{"compound": "tetragonal Y₂RhIr", "space_group": "P4/mmm", "method": "r²SCAN", "mean Bader charge (Y) [e]": 1.66, "mean Bader charge (Rh) [e]": -1.52, "mean Bader charge (Ir) [e]": -1.79}
{"compound": "monoclinic Tl₃BiSc₂S₆", "space_group": "C2/m", "method": "r²SCAN", "electrons per atom (filled shells, Sc 3d)": 1.6, "electrons per atom (filled shells, S 3p)": 4.8, "band centre from the valence band top (filled shells, S 3p) [eV]": -2.72}
{"compound": "ThRuAl", "space_group": "Pnma", "method": "r²SCAN", "absorption of a small sphere in water (400 to 700 nm) [μm²/μm³]": 11, "absorption of a small sphere in water (700 to 1350 nm) [μm²/μm³]": 3.5}
{"compound": "orthorhombic Ba₂ErInS₅", "space_group": "Cmc2₁", "method": "r2SCAN+rVV10", "mean Bader charge (Ba) [e]": 1.49, "mean Bader charge (Er) [e]": 1.95, "mean Bader charge (In) [e]": 1.30, "mean Bader charge (S) [e]": -1.25}
{"compound": "orthorhombic LuIrSi", "space_group": "Pnma", "method": "r²SCAN", "mean interband ε2 from 800 to 2500 nm": 20}
{"compound": "rhombohedral ZnMn₂SnO₆", "space_group": "R3", "method": "r2SCAN+U", "net spin moment (with spin-orbit coupling) [μB per formula unit]": 8.00}
{"compound": "orthorhombic YAuSnSe₃", "space_group": "Pnma", "method": "r2SCAN+rVV10", "hole mass (along a) [m_e]": 0.27, "hole mass (along b) [m_e]": 0.69, "hole mass (along c) [m_e]": 0.70}
{"compound": "monoclinic Ca₂CrTiO₆", "space_group": "P2₁/c", "method": "r2SCAN+U", "bulk over shear modulus": 1.74, "longitudinal sound speed [km/s]": 8.98, "transverse sound speed [km/s]": 5.12, "mean sound speed [km/s]": 5.69, "Debye temperature [K]": 766, "minimum lattice thermal conductivity [W/(m K)]": 2.2}
{"compound": "Mg3In", "space_group": "P63/mmc", "method": "r²SCAN", "shear modulus [GPa]": 13.8, "Young's modulus [GPa]": 37.6, "Poisson ratio": 0.36, "density [g/cm³]": 3.51, "hydrostatic bulk modulus [GPa]": 44.2, "universal anisotropy index": 0.53}
{"compound": "monoclinic MnFe₂", "space_group": "C2/m", "method": "r²SCAN", "net magnetic moment [μB/atom]": 0.00}
{"compound": "triclinic Ag₂CuCdCl₆", "space_group": "P1", "method": "r²SCAN", "mean electron effective mass [m_e]": 11.00}
{"compound": "monoclinic K₄AmNb₅O₁₅", "space_group": "C2/m", "method": "r²SCAN", "electrons per atom (filled shells, K 3p)": 5.9, "band centre from the Fermi level (filled shells, K 3p) [eV]": -13.87, "electrons per atom (filled shells, Am 6d)": 0.8, "band centre from the Fermi level (filled shells, Am 6d) [eV]": -5.40, "electrons per atom (filled shells, Am 5f)": 6.7, "band centre from the Fermi level (filled shells, Am 5f) [eV]": -0.28}